DFT results

When an atomically thin sheet of Bi2Se2Te (under an in-plane biaxial strain of +0.75%) is calculated with PBE+D3(BJ), the electron affinity χ is 4.9 eV.